Simulation summary

intermetallic SrZrNbIr2 [I-4m2, no. 119] | r2SCAN | dNN(Ir–Ir): 2.64 Å | minimum Nb–Ir interatomic distance: 2.65 Å | minimum Zr–Ir interatomic distance: 2.65 Å | minimum Sr–Ir interatomic distance: 3.47 Å
barium tungsten oxide (BaW6O18) [C2/m, no. 12] | r2SCAN+U | minimum W–O interatomic distance: 1.89 Å | minimum Ba–O interatomic distance: 2.83 Å